Relaxed structures from a DFT study of interstitial H in amorphous In-W oxide (In:W = 5:1)

They can include metastable forms and reference structures, such as a clean host or a free molecule. Learned potentials proposed many of the starting structures, and made any amorphous part.

A periodic cell (HIn50O105W10, charge +1), relaxed in r2SCAN:
166
Lattice="13.1715 0 0 0 13.1715 0 0 0 13.1715" pbc="T T T"
W 6.563 10.054 0.088
O 8.214 10.944 0.076
In 8.183 2.762 0.197
In 1.808 10.584 0.248
In 1.587 0.7 0.485
O 2.426 3.137 0.604
O 9.651 4.148 0.589
In 11.796 9.391 0.565
O 6.554 0.489 0.695
O 3.304 12.466 0.742
O 12.761 1.674 0.875
O 12.259 4.813 1.046
In 0.52 6.261 0.977
In 6.208 7.07 1.129
O 3.962 6.833 1.159
In 8.612 12.678 1.228
O 5.674 10.934 1.357
O 4.462 1.815 1.532
O 7.401 8.78 1.543
O 6.841 3.174 1.716
O 13.082 10.751 1.676
O 10.103 6.84 1.786
O 12.988 8.024 1.871
O 2.579 9.97 2.07
W 6.09 1.397 2.346
O 10.441 13.119 2.269
In 10.417 4.87 2.419
O 1.531 1 2.544
O 1.84 5.733 2.535
O 10.599 9.732 2.529
In 3.948 11.523 2.531
W 12.61 2.098 2.616
In 2.828 2.702 2.658
O 7.931 1.11 2.764
O 5.706 5.896 2.754
W 3.68 6.063 2.843
O 11.047 2.886 2.929
In 11.689 11.664 2.926
O 8.11 11.569 2.972
O 0.67 3.336 3.188
In 8.572 9.508 3.196
O 5.487 13.036 3.227
In 11.325 7.806 3.275
In 0.913 9.616 3.264
O 3.759 4.346 3.629
In 6.725 4.33 3.601
O 12.472 0.799 3.84
O 8.674 4.977 3.793
O 5.724 2.442 3.891
O 11.63 5.816 3.899
In 9.466 0.463 4.032
O 3.68 7.254 4.046
In 0.394 5.169 4.229
O 4.816 10.327 4.175
O 9.357 7.622 4.259
O 0.224 11.5 4.3
O 3.044 12.06 4.4
In 6.605 11.688 4.483
In 1.415 0.154 4.572
O 3.158 1.956 4.595
O 1.046 7.081 4.676
O 12.519 8.928 4.7
O 10.636 11.985 4.912
O 2.189 9.519 5.115
O 7.9 10.076 5.185
H 10.177 2.842 5.434
W 9.17 6.143 5.397
O 7.999 0.013 5.552
O 10.094 1.88 5.625
W 4.468 2.846 5.566
O 5.683 4.196 5.591
W 3.593 10.528 5.584
In 12.123 10.719 5.842
O 10.131 4.681 5.964
O 7.484 5.977 5.974
O 0.195 4.28 6.066
O 0.729 1.272 6.189
W 0.58 7.878 6.236
O 5.448 11.543 6.276
In 9.048 11.479 6.31
O 5.234 1.504 6.396
In 11.876 0.944 6.708
O 9.7 7.142 6.817
O 4.257 9.216 6.785
O 3.33 3.404 6.909
O 12.454 6.884 6.881
O 0.29 9.565 7.027
O 2.897 11.664 6.956
In 8.468 1.377 7.189
O 1.953 7.423 7.241
O 10.518 10.261 7.241
In 11.765 4.837 7.268
O 12.626 12.203 7.349
In 1.197 2.974 7.377
O 10.056 0.026 7.629
In 4.88 12.997 7.644
In 6.015 9.888 7.721
In 6.643 5.958 7.87
In 9.12 8.809 7.905
O 12.118 2.686 7.959
O 4.629 6.163 8.037
O 7.93 10.725 8.029
O 7.144 8.06 8.151
In 1.139 11.1 8.193
O 6.832 0.574 8.306
O 8.324 2.941 8.544
In 3.523 7.921 8.512
O 1.663 4.595 8.728
In 3.717 4.477 8.841
In 11.082 11.693 8.832
O 3.739 1.085 8.921
O 10.754 5.343 8.946
O 5.407 11.526 9.092
O 1.249 1.883 9.346
O 2.393 9.789 9.261
O 5.078 8.959 9.543
O 5.535 3.818 9.578
In 7.395 12.087 9.622
O 7.617 5.842 9.749
O 12.669 10.545 9.689
O 1.422 12.499 9.727
In 6.736 2.148 9.828
O 9.833 8.641 9.804
In 9.263 4.251 9.947
In 12.399 2.246 10.01
W 2.479 0.678 10.153
O 2.55 7.147 10.219
In 11.009 7.03 10.264
O 13.009 7.109 10.283
O 9.431 11.71 10.261
O 11.702 0.182 10.401
In 6.682 7.834 10.362
In 4.07 10.55 10.522
In 1.147 5.455 10.605
In 1.07 8.755 10.601
O 7.613 0.553 10.882
O 10.479 2.654 10.931
O 3.052 4.061 11.043
O 3.626 12.58 11.04
O 5.152 6.599 11.112
In 9.737 0.584 11.204
O 12.987 3.89 11.187
O 7.702 3.395 11.405
In 6.317 4.952 11.373
O 10.188 5.54 11.507
In 9.534 9.936 11.544
In 12.588 11.615 11.488
O 7.585 9.172 11.609
O 2.258 1.549 11.798
O 4.842 1.854 11.827
O 5.75 11.163 11.925
O 2.944 9.446 11.983
In 3.546 7.386 12.194
O 0.238 9.611 12.307
W 3.694 3.156 12.444
O 10.543 8.234 12.424
In 11.378 3.998 12.503
O 1.696 6.344 12.524
O 10.947 11.064 12.625
O 0.952 12.305 12.572
In 4.944 13.027 12.677
O 7.372 6.138 12.894
O 4.909 4.329 12.981
O 5.461 8.594 12.976
In 9.355 6.611 13.108
O 9.294 1.032 13.15

A periodic cell (HIn50O105W10, charge +1), relaxed in HSE06:
166
Lattice="13.1715 0 0 0 13.1715 0 0 0 13.1715" pbc="T T T"
W 6.556 10.074 0.101
O 8.194 10.958 0.09
In 8.199 2.778 0.197
In 1.798 10.573 0.248
In 1.585 0.692 0.487
In 11.795 9.384 0.549
O 2.448 3.086 0.595
O 9.665 4.153 0.579
O 6.528 0.465 0.721
O 3.291 12.471 0.772
O 12.78 1.669 0.889
O 12.253 4.852 0.987
In 0.522 6.271 0.972
O 3.986 6.848 1.136
In 6.234 7.087 1.122
In 8.589 12.687 1.238
O 5.65 10.903 1.376
O 7.4 8.795 1.548
O 4.477 1.798 1.591
O 6.856 3.143 1.71
O 13.049 10.733 1.678
O 10.07 6.826 1.793
O 12.973 8.026 1.848
O 2.545 9.993 2.075
O 10.416 13.089 2.278
W 6.095 1.373 2.366
In 10.424 4.873 2.412
O 1.851 5.777 2.519
O 10.583 9.709 2.536
O 1.531 1.008 2.553
W 12.642 2.103 2.618
In 3.931 11.516 2.555
In 2.842 2.69 2.66
O 5.719 5.892 2.712
O 7.93 1.099 2.783
W 3.692 6.072 2.808
O 11.096 2.909 2.903
In 11.655 11.634 2.914
O 8.092 11.574 2.981
O 0.696 3.347 3.179
In 8.565 9.522 3.184
In 11.325 7.792 3.254
In 0.891 9.633 3.261
O 5.493 13.029 3.25
O 3.768 4.358 3.549
In 6.723 4.327 3.565
O 12.47 0.811 3.827
O 8.66 4.984 3.81
O 11.699 5.811 3.818
O 5.761 2.436 3.904
In 9.446 0.416 4.038
O 3.721 7.237 4.021
In 0.422 5.164 4.232
O 4.8 10.351 4.198
O 9.372 7.603 4.267
O 0.189 11.497 4.286
O 3.019 12.06 4.412
In 6.585 11.666 4.495
In 1.386 0.133 4.57
O 3.192 1.98 4.597
O 1.08 7.051 4.724
O 12.537 8.908 4.69
O 10.613 11.928 4.891
O 2.194 9.515 5.108
O 7.886 10.067 5.16
H 10.185 2.804 5.386
W 9.134 6.162 5.407
O 10.102 1.858 5.609
W 4.494 2.838 5.57
O 5.649 4.212 5.553
W 3.569 10.524 5.607
O 8.013 13.159 5.576
In 12.114 10.712 5.836
O 10.15 4.744 5.938
O 7.455 5.976 5.985
O 0.201 4.29 6.074
O 0.726 1.285 6.17
W 0.569 7.876 6.239
In 9.038 11.443 6.287
O 5.424 11.555 6.299
O 5.273 1.525 6.416
In 11.898 0.952 6.729
O 9.625 7.168 6.825
O 4.261 9.224 6.795
O 3.351 3.387 6.912
O 12.443 6.891 6.874
O 0.273 9.568 7.009
O 2.848 11.616 6.952
In 8.502 1.366 7.189
O 10.506 10.27 7.243
In 11.765 4.838 7.255
O 1.92 7.46 7.275
O 12.623 12.2 7.331
In 1.212 2.982 7.368
O 10.09 0.047 7.627
In 4.943 13.019 7.665
In 5.996 9.911 7.753
In 6.647 6.055 7.872
In 9.118 8.83 7.941
O 12.135 2.692 7.961
O 7.925 10.734 8.013
O 4.636 6.166 8.07
O 7.138 8.111 8.203
In 1.106 11.074 8.211
O 6.869 0.585 8.307
O 8.36 2.935 8.536
In 3.512 7.919 8.521
O 1.698 4.581 8.729
In 3.743 4.457 8.829
In 11.076 11.71 8.82
O 3.729 1.031 8.918
O 10.752 5.344 8.928
O 5.443 11.541 9.122
O 1.253 1.863 9.33
O 2.367 9.789 9.293
O 5.507 3.765 9.646
O 5.048 8.97 9.554
In 7.435 12.101 9.611
O 7.59 5.848 9.739
O 12.637 10.584 9.687
O 1.413 12.492 9.725
In 6.793 2.167 9.816
O 9.871 8.636 9.808
In 9.266 4.264 9.937
In 12.408 2.254 10.006
W 2.466 0.659 10.143
In 11.027 7.018 10.241
O 2.557 7.144 10.227
O 13.019 7.103 10.29
O 9.445 11.709 10.254
O 11.703 0.207 10.426
In 6.649 7.859 10.407
In 4.059 10.555 10.536
In 1.161 5.449 10.594
In 1.093 8.725 10.633
O 7.664 0.574 10.845
O 10.49 2.673 10.928
O 3.031 4.038 11.038
O 5.155 6.603 11.134
O 3.601 12.566 11.051
In 9.756 0.605 11.216
O 12.982 3.905 11.156
O 7.717 3.417 11.407
In 6.319 4.956 11.368
O 10.189 5.556 11.488
In 9.54 9.928 11.535
In 12.583 11.621 11.488
O 7.581 9.227 11.581
O 2.235 1.525 11.778
O 4.805 1.819 11.862
O 2.952 9.435 12.004
O 5.718 11.17 11.964
In 3.544 7.377 12.201
O 0.243 9.611 12.296
W 3.683 3.141 12.423
O 10.527 8.238 12.441
In 11.381 4.026 12.473
O 1.691 6.353 12.517
O 10.951 11.041 12.607
O 0.927 12.289 12.609
In 4.908 13.015 12.705
O 4.897 4.303 12.95
O 7.385 6.162 12.878
O 5.504 8.598 12.96
O 9.262 1.029 13.148
In 9.368 6.601 13.105

A periodic cell (HIn50O105W10, charge -1), relaxed in r2SCAN:
166
Lattice="13.1715 0 0 0 13.1715 0 0 0 13.1715" pbc="T T T"
W 6.545 9.929 0.126
O 8.176 10.877 0.069
In 8.226 2.776 0.195
In 1.822 10.588 0.222
In 1.584 0.635 0.456
O 2.47 3.291 0.605
O 9.742 4.08 0.611
In 11.796 9.472 0.581
O 6.482 0.4 0.652
O 3.301 12.38 0.694
O 12.765 1.676 0.806
O 12.36 4.825 1.001
In 0.625 6.28 1.071
O 4.423 1.85 1.325
O 4.105 6.676 1.283
In 6.295 6.875 1.304
In 8.58 12.615 1.28
O 5.657 10.764 1.409
O 7.465 8.618 1.567
O 10.231 6.875 1.717
O 13.049 10.88 1.68
O 6.913 3.087 1.763
O 13.08 8.109 1.844
O 2.565 9.966 2.054
W 6.025 1.387 2.269
O 10.304 0.05 2.413
In 10.525 4.909 2.384
O 1.585 0.986 2.461
W 12.63 2.106 2.546
O 10.629 9.752 2.499
In 3.953 11.493 2.519
In 2.844 2.692 2.614
O 1.978 5.702 2.583
O 7.783 0.938 2.711
O 11.054 2.866 2.91
O 5.788 5.563 2.918
O 7.968 11.384 2.851
W 3.857 5.933 2.996
In 11.629 11.767 2.973
O 0.692 3.316 3.147
In 11.422 7.827 3.239
In 8.611 9.451 3.22
O 5.396 13.01 3.16
In 0.903 9.72 3.258
O 12.554 0.758 3.697
O 8.767 5.201 3.693
O 11.87 5.835 3.724
O 5.525 2.401 3.783
O 3.637 4.257 3.87
In 7.066 4.005 3.961
In 9.388 1.015 4.063
In 0.558 5.146 4.24
O 3.871 7.172 4.152
O 4.805 10.285 4.178
O 9.515 7.694 4.28
O 0.264 11.533 4.321
In 6.625 11.696 4.433
O 3.038 12.023 4.404
In 1.45 0.187 4.561
O 3.009 1.89 4.563
O 1.157 7.073 4.714
O 12.587 8.931 4.691
O 10.693 11.89 4.888
O 8.346 2.614 5.071
O 2.192 9.498 5.133
O 7.912 10.057 5.19
H 10.768 1.625 5.336
W 9.21 6.192 5.378
O 8 13.12 5.427
W 4.363 2.792 5.515
W 3.599 10.52 5.577
O 5.676 4.03 5.677
In 12.141 10.731 5.846
O 10.306 4.868 5.869
O 7.521 5.832 5.95
O 0.285 4.312 6.088
O 0.738 1.266 6.197
W 0.616 7.901 6.221
O 5.446 11.52 6.248
In 9.089 11.54 6.213
O 5.068 1.359 6.251
In 11.847 0.969 6.643
O 12.456 6.921 6.832
O 9.602 7.203 6.837
O 4.25 9.204 6.8
In 8.215 1.602 6.917
O 3.307 3.354 6.92
O 0.301 9.59 7.024
O 2.91 11.659 6.984
In 11.842 4.865 7.274
O 1.936 7.446 7.3
O 10.514 10.324 7.256
O 12.606 12.262 7.35
In 1.202 2.945 7.396
O 9.925 0.165 7.552
In 4.804 12.961 7.622
In 6.027 9.896 7.679
In 6.686 5.911 7.845
In 9.114 8.888 7.894
O 12.15 2.719 7.954
O 4.662 6.158 8.003
O 7.928 10.758 7.965
O 7.14 8.06 8.118
O 6.746 0.686 8.197
In 1.103 11.096 8.225
O 8.297 3.024 8.514
In 3.553 7.906 8.511
In 3.735 4.489 8.838
O 1.687 4.581 8.756
In 11.033 11.819 8.777
O 3.718 1.1 8.926
O 10.802 5.369 8.946
O 5.441 11.546 9.082
O 2.376 9.781 9.3
O 1.245 1.908 9.415
In 7.454 12.21 9.425
O 5.565 3.871 9.549
O 5.096 8.966 9.526
O 12.592 10.62 9.64
O 7.654 5.858 9.738
O 1.434 12.528 9.705
In 6.748 2.194 9.789
O 9.793 8.643 9.804
In 9.281 4.278 9.922
In 12.373 2.275 10.004
W 2.481 0.696 10.172
O 2.627 7.099 10.237
O 9.414 11.735 10.229
In 11.033 7.073 10.261
O 13.045 7.093 10.328
In 6.719 7.836 10.294
O 11.674 0.229 10.39
In 4.084 10.528 10.508
In 1.211 5.44 10.653
In 1.172 8.678 10.697
O 7.619 0.579 10.79
O 10.474 2.693 10.937
O 3.63 12.549 11.01
O 3.111 4.057 11.087
O 5.207 6.597 11.087
In 9.717 0.605 11.205
O 12.998 3.917 11.169
O 7.733 3.395 11.402
In 6.375 4.966 11.38
In 12.56 11.617 11.446
O 10.167 5.61 11.519
In 9.498 9.981 11.533
O 7.626 9.013 11.686
O 4.871 1.829 11.754
O 2.308 1.544 11.851
O 2.97 9.392 12.001
O 5.687 11.01 11.982
In 3.657 7.347 12.271
O 0.233 9.642 12.292
O 10.573 8.318 12.402
W 3.766 3.134 12.482
In 11.397 4.082 12.479
O 0.97 12.291 12.477
O 1.75 6.43 12.564
O 10.921 11.127 12.611
In 4.933 12.985 12.616
O 5.023 4.29 12.969
O 7.428 6.007 13.007
In 9.328 6.771 13.094
O 5.484 8.433 13.071
O 9.227 0.97 13.151

A periodic cell (HIn50O105W10, charge -1), relaxed in HSE06:
166
Lattice="13.1715 0 0 0 13.1715 0 0 0 13.1715" pbc="T T T"
W 6.534 9.942 0.13
O 8.151 10.886 0.073
In 8.243 2.788 0.201
In 1.806 10.583 0.225
In 1.57 0.637 0.454
O 2.469 3.243 0.598
O 9.759 4.087 0.604
In 11.789 9.463 0.572
O 6.449 0.387 0.659
O 3.274 12.384 0.721
O 12.774 1.686 0.818
O 12.359 4.871 0.958
In 0.642 6.289 1.074
O 4.124 6.69 1.277
In 6.309 6.888 1.29
In 8.563 12.615 1.281
O 4.433 1.847 1.367
O 5.621 10.74 1.403
O 7.443 8.636 1.565
O 10.198 6.854 1.734
O 13.013 10.859 1.691
O 6.936 3.058 1.77
O 13.066 8.104 1.83
O 2.53 9.988 2.06
W 6.023 1.356 2.274
O 10.281 0.02 2.424
In 10.539 4.907 2.385
O 1.572 0.999 2.46
O 10.616 9.726 2.493
In 3.936 11.483 2.537
W 12.662 2.108 2.553
In 2.852 2.683 2.61
O 2 5.722 2.578
O 7.776 0.918 2.712
O 7.942 11.379 2.838
O 11.104 2.886 2.894
O 5.8 5.563 2.881
W 3.883 5.928 2.981
In 11.609 11.748 2.968
O 0.711 3.327 3.148
In 11.421 7.821 3.224
In 8.604 9.46 3.198
O 5.395 12.993 3.16
In 0.882 9.737 3.26
O 12.554 0.763 3.688
O 8.765 5.187 3.72
O 11.908 5.839 3.682
O 5.548 2.37 3.787
O 3.661 4.251 3.829
In 7.09 3.965 3.937
In 9.367 0.961 4.071
O 3.909 7.142 4.147
In 0.572 5.15 4.24
O 4.791 10.305 4.197
O 9.512 7.684 4.265
O 0.247 11.538 4.316
In 6.615 11.673 4.433
O 3.023 12.024 4.416
In 1.446 0.185 4.561
O 3.033 1.892 4.55
O 12.603 8.919 4.686
O 1.178 7.054 4.754
O 10.675 11.82 4.865
O 8.375 2.574 5.074
O 2.201 9.502 5.139
O 7.903 10.047 5.155
H 10.788 1.583 5.317
W 9.186 6.223 5.377
O 8.005 13.084 5.434
W 4.378 2.79 5.496
O 5.691 4.013 5.629
W 3.588 10.523 5.599
In 12.142 10.736 5.847
O 10.311 4.938 5.866
O 7.504 5.862 5.954
O 0.282 4.33 6.092
O 0.747 1.289 6.182
W 0.613 7.908 6.223
In 9.081 11.498 6.189
O 5.051 1.378 6.272
O 5.435 11.525 6.262
In 11.87 0.986 6.648
O 12.465 6.935 6.841
O 9.546 7.253 6.821
O 4.259 9.213 6.81
In 8.265 1.587 6.921
O 3.32 3.381 6.885
O 0.293 9.601 7.012
O 2.896 11.631 6.99
In 11.838 4.873 7.265
O 1.92 7.486 7.319
O 10.507 10.342 7.263
O 12.604 12.272 7.335
In 1.217 2.965 7.383
O 9.947 0.188 7.541
In 4.842 12.972 7.631
In 6.011 9.919 7.712
In 6.706 6.03 7.834
In 9.125 8.912 7.937
O 7.924 10.764 7.949
O 12.166 2.73 7.951
O 4.684 6.164 8.036
O 6.776 0.694 8.184
O 7.143 8.115 8.177
In 1.079 11.08 8.247
O 8.34 3.016 8.517
In 3.543 7.904 8.52
In 3.771 4.471 8.817
O 1.735 4.569 8.758
In 11.025 11.85 8.765
O 3.71 1.059 8.927
O 10.794 5.379 8.928
O 5.466 11.559 9.099
O 2.35 9.783 9.335
O 1.248 1.894 9.394
In 7.481 12.221 9.411
O 5.065 8.972 9.538
O 5.53 3.808 9.625
O 12.56 10.666 9.632
O 7.622 5.861 9.729
O 1.42 12.528 9.707
In 6.802 2.208 9.764
O 9.846 8.641 9.813
In 9.286 4.289 9.92
In 12.381 2.283 9.994
W 2.467 0.685 10.162
O 2.635 7.097 10.244
O 9.42 11.734 10.221
In 11.057 7.059 10.251
O 13.059 7.084 10.345
In 6.675 7.844 10.34
O 11.668 0.251 10.402
In 4.071 10.531 10.521
In 1.232 5.433 10.646
O 7.664 0.602 10.748
In 1.196 8.648 10.736
O 10.49 2.711 10.936
O 3.599 12.535 11.017
O 12.999 3.928 11.142
O 3.089 4.037 11.098
O 5.201 6.586 11.114
In 9.729 0.627 11.209
O 7.748 3.411 11.41
In 6.368 4.955 11.379
In 12.549 11.618 11.445
O 10.184 5.611 11.503
In 9.499 9.972 11.527
O 7.604 9.078 11.646
O 2.272 1.522 11.832
O 4.819 1.79 11.791
O 2.97 9.385 12.024
O 5.655 11.02 12.003
In 3.66 7.345 12.289
O 0.232 9.639 12.286
O 10.545 8.312 12.427
W 3.751 3.118 12.473
In 11.413 4.093 12.463
O 0.927 12.278 12.523
O 1.757 6.439 12.565
O 10.921 11.1 12.594
In 4.889 12.964 12.639
O 5.009 4.261 12.952
O 7.434 6.036 12.986
O 5.509 8.438 13.043
O 9.198 0.965 13.145
In 9.354 6.727 13.097

A periodic cell (In50O105W10), relaxed in r2SCAN:
165
Lattice="13.1715 0 0 0 13.1715 0 0 0 13.1715" pbc="T T T"
W 6.529 9.946 0.108
O 8.165 10.886 0.054
In 8.228 2.756 0.214
In 1.779 10.636 0.219
In 1.454 0.707 0.538
In 11.793 9.447 0.53
O 6.419 0.413 0.622
O 2.305 3.054 0.636
O 9.725 4.09 0.598
O 3.213 12.44 0.751
O 12.643 1.583 1.03
O 12.303 4.922 0.953
In 0.648 6.272 1.093
In 8.623 12.612 1.232
O 4.088 6.706 1.322
In 6.279 6.891 1.309
O 4.382 1.863 1.447
O 5.656 10.784 1.408
O 7.437 8.64 1.548
O 10.145 6.907 1.732
O 13.041 10.835 1.653
O 6.903 3.078 1.767
O 13.07 8.098 1.825
O 2.548 9.956 2.031
W 6.007 1.351 2.26
O 10.444 0.118 2.392
In 10.51 4.942 2.36
O 10.613 9.747 2.449
In 3.923 11.473 2.518
O 1.383 0.93 2.628
O 7.814 0.915 2.622
O 1.996 5.595 2.587
In 2.723 2.667 2.681
W 12.489 2.036 2.771
O 5.802 5.557 2.915
O 8.088 11.44 2.883
In 11.598 11.686 2.921
O 10.987 2.937 2.965
W 3.891 5.891 3.014
O 0.564 3.303 3.181
In 11.414 7.831 3.215
In 8.599 9.43 3.166
In 0.895 9.704 3.24
O 5.405 12.97 3.151
O 8.764 5.187 3.709
O 11.844 5.848 3.721
O 5.643 2.329 3.837
In 7.147 3.92 3.903
O 3.695 4.198 3.872
In 9.307 0.712 4.061
In 0.541 5.174 4.233
O 3.857 7.098 4.202
O 4.781 10.252 4.168
O 12.349 0.988 4.273
O 9.511 7.704 4.264
O 0.208 11.585 4.27
In 6.57 11.622 4.398
O 3.037 11.994 4.412
O 3.083 1.855 4.571
O 1.112 7.132 4.63
In 1.483 0.162 4.652
O 12.545 8.977 4.655
O 10.59 11.911 4.822
O 8.619 2.452 5.05
O 2.156 9.491 5.131
O 7.834 9.979 5.118
W 9.209 6.221 5.38
W 4.428 2.8 5.514
O 7.902 13.024 5.468
W 3.584 10.489 5.589
O 5.804 3.982 5.652
In 12.11 10.759 5.805
O 10.285 4.885 5.888
O 7.521 5.897 5.949
O 0.305 4.326 6.077
In 9.008 11.422 6.146
W 0.613 7.922 6.18
O 0.935 1.245 6.342
O 5.075 1.368 6.302
O 5.415 11.481 6.254
In 12.043 0.993 6.609
O 12.458 6.928 6.781
O 9.621 7.243 6.829
O 4.232 9.166 6.797
In 8.287 1.59 6.923
O 3.379 3.425 6.898
O 0.262 9.589 6.994
O 2.887 11.621 6.98
O 1.936 7.436 7.24
O 10.489 10.367 7.221
O 10.113 0.358 7.315
In 11.846 4.889 7.258
O 12.643 12.242 7.287
In 1.277 3.016 7.409
In 4.818 12.95 7.623
In 6 9.868 7.698
In 6.707 5.959 7.837
O 12.177 2.749 7.889
In 9.119 8.892 7.926
O 7.911 10.746 7.942
O 4.684 6.149 8.034
O 6.805 0.654 8.189
O 7.147 8.071 8.158
In 1.087 11.066 8.224
O 8.287 3.033 8.507
In 3.523 7.877 8.506
In 11.044 11.881 8.711
O 1.724 4.609 8.766
O 3.709 1.055 8.946
In 3.764 4.488 8.876
O 10.801 5.37 8.94
O 5.426 11.526 9.086
O 2.352 9.754 9.295
O 1.232 1.908 9.389
O 5.065 8.938 9.535
In 7.42 12.175 9.451
O 12.541 10.644 9.598
O 5.511 3.794 9.667
O 1.365 12.511 9.715
In 6.771 2.176 9.774
O 7.605 5.833 9.755
O 9.832 8.655 9.805
In 9.254 4.298 9.919
In 12.354 2.299 9.952
W 2.432 0.675 10.165
O 2.622 7.084 10.245
O 9.419 11.761 10.151
O 11.652 0.25 10.317
In 11.041 7.065 10.264
In 6.671 7.798 10.334
O 13.048 7.076 10.351
In 4.054 10.508 10.507
In 1.21 5.426 10.676
In 1.179 8.655 10.715
O 7.607 0.563 10.8
O 10.459 2.701 10.906
O 3.569 12.508 11.021
O 3.025 4.011 11.135
O 5.171 6.553 11.127
In 9.71 0.622 11.171
O 12.985 3.903 11.16
O 7.715 3.375 11.425
In 6.317 4.91 11.44
In 12.551 11.635 11.405
O 10.141 5.606 11.501
In 9.497 9.984 11.5
O 7.601 9.057 11.645
O 2.233 1.489 11.834
O 4.781 1.81 11.829
O 2.944 9.396 12.02
O 5.65 11.02 11.983
O 0.217 9.673 12.25
In 3.643 7.351 12.304
O 10.55 8.303 12.387
W 3.666 3.082 12.526
In 11.381 4.088 12.463
O 0.874 12.344 12.545
O 1.765 6.404 12.583
O 10.903 11.13 12.575
In 4.841 12.956 12.638
O 4.886 4.266 13.039
O 7.393 6.012 13.006
O 9.246 0.961 13.128
In 9.312 6.744 13.082
O 5.48 8.443 13.053

A periodic cell (HIn50O105W10, charge +1), relaxed in r2SCAN:
166
Lattice="13.1715 0 0 0 13.1715 0 0 0 13.1715" pbc="T T T"
W 6.543 10.007 0.118
O 8.183 10.921 0.075
In 8.202 2.78 0.154
In 1.805 10.527 0.253
In 1.575 0.582 0.506
O 2.544 3.388 0.65
O 9.659 4.152 0.584
In 11.789 9.384 0.594
O 6.57 0.427 0.691
O 12.805 1.653 0.841
O 3.289 12.369 0.763
In 0.524 6.26 0.982
O 12.281 4.792 1.07
O 3.955 6.748 1.139
In 6.202 7.007 1.125
In 8.618 12.638 1.246
O 4.463 1.796 1.357
O 5.673 10.852 1.42
O 7.414 8.706 1.533
O 6.877 3.129 1.697
O 13.091 10.772 1.674
O 10.149 6.815 1.785
O 12.991 8.023 1.889
O 2.568 9.904 2.081
W 6.1 1.354 2.316
O 10.407 13.109 2.292
In 10.418 4.851 2.445
O 1.573 1.003 2.518
O 10.602 9.713 2.524
W 12.63 2.106 2.579
In 2.887 2.676 2.626
O 1.819 5.76 2.558
In 3.934 11.454 2.554
O 5.686 5.83 2.745
O 7.87 1.061 2.834
O 11.04 2.846 2.849
W 3.665 6.042 2.852
O 8.049 11.5 2.925
In 11.673 11.654 2.933
O 0.677 3.332 3.179
In 8.563 9.479 3.197
O 5.437 13.027 3.194
In 11.335 7.789 3.295
In 0.905 9.619 3.284
In 6.742 4.284 3.58
O 3.699 4.351 3.693
O 12.5 0.794 3.787
O 5.583 2.449 3.777
O 8.666 4.99 3.799
O 11.624 5.791 3.937
O 3.7 7.27 4.017
In 9.547 0.562 4.079
In 0.403 5.16 4.236
O 9.359 7.626 4.238
O 4.813 10.322 4.208
O 0.23 11.507 4.303
O 3.03 12.054 4.41
In 6.607 11.684 4.471
In 1.415 0.177 4.58
O 3.097 1.954 4.589
O 1.048 7.073 4.716
O 12.523 8.93 4.713
O 10.631 11.924 4.879
O 2.187 9.526 5.145
O 7.89 10.059 5.184
W 9.116 6.179 5.407
W 4.434 2.841 5.535
O 7.962 13.13 5.508
O 5.733 4.113 5.554
W 3.583 10.546 5.609
O 10.129 1.756 5.678
In 12.128 10.738 5.851
O 7.416 6.03 5.95
O 0.218 4.304 6.09
O 10.032 4.757 6.089
O 0.722 1.281 6.207
O 5.182 1.459 6.318
W 0.562 7.887 6.258
In 9.059 11.467 6.277
O 5.447 11.556 6.291
In 11.824 0.992 6.671
O 9.63 7.213 6.805
O 4.252 9.228 6.81
O 3.343 3.409 6.908
O 12.42 6.905 6.891
O 0.288 9.587 7.04
O 2.903 11.69 6.979
In 8.504 1.367 7.075
In 11.77 4.838 7.26
O 1.922 7.43 7.281
O 10.527 10.265 7.25
In 1.198 2.973 7.394
H 9.093 3.813 7.398
O 12.595 12.251 7.35
In 4.904 13.03 7.649
In 6.008 9.919 7.731
O 9.93 13.125 7.748
In 6.648 5.991 7.873
In 9.117 8.845 7.935
O 12.169 2.695 7.996
O 4.633 6.181 8.03
O 7.931 10.735 8.011
O 8.629 3.274 8.078
O 7.135 8.085 8.186
In 1.129 11.132 8.202
O 6.862 0.775 8.328
In 3.519 7.941 8.509
In 3.741 4.495 8.847
O 1.694 4.58 8.756
In 11.082 11.696 8.836
O 3.839 1.143 9.007
O 10.766 5.363 8.95
O 5.467 11.599 9.111
O 2.387 9.809 9.269
O 1.313 1.945 9.477
O 5.59 3.829 9.511
O 5.067 9 9.545
In 7.499 12.167 9.511
O 7.654 5.847 9.733
O 12.693 10.594 9.695
O 1.531 12.569 9.667
O 9.843 8.669 9.826
In 12.409 2.246 10.039
In 9.279 4.286 9.976
In 6.408 2.013 10.08
W 2.544 0.727 10.212
O 2.571 7.135 10.214
In 11.02 7.054 10.267
O 13.022 7.118 10.261
O 9.456 11.704 10.301
In 6.666 7.865 10.358
O 11.722 0.203 10.454
In 4.066 10.571 10.527
In 1.153 5.462 10.61
In 1.091 8.751 10.616
O 7.622 0.523 10.896
O 10.457 2.668 10.912
O 3.135 4.04 11.101
O 5.16 6.591 11.079
O 3.644 12.575 11.08
In 9.751 0.578 11.229
O 12.986 3.905 11.201
O 7.713 3.351 11.311
In 6.366 4.97 11.324
O 10.198 5.568 11.523
In 12.556 11.598 11.52
In 9.51 9.945 11.582
O 4.934 1.804 11.745
O 7.589 9.116 11.657
O 2.364 1.543 11.936
O 2.931 9.421 11.972
O 5.686 11.096 11.992
In 3.559 7.373 12.193
O 0.213 9.587 12.314
O 10.543 8.248 12.436
W 3.771 3.141 12.503
In 11.387 4.027 12.516
O 1.672 6.385 12.51
O 1.008 12.251 12.487
O 10.928 11.075 12.676
In 4.921 12.999 12.729
O 5.079 4.256 12.938
O 7.393 6.089 12.897
O 5.439 8.538 12.993
In 9.349 6.646 13.125
O 9.277 1.023 13.168
